First-principles data

| Formula | Symmetry | System | Theory | Range of ¹¹⁹Sn Mössbauer isomer shifts across sites [mm/s] | ΔE_Q(¹¹⁹Sn) [mm/s] |
|---|---|---|---|---|---|
| TlPb2LaSnSe4S | R3m | element: Sn | DFT (r2SCAN) | 0.00 | 0.07 |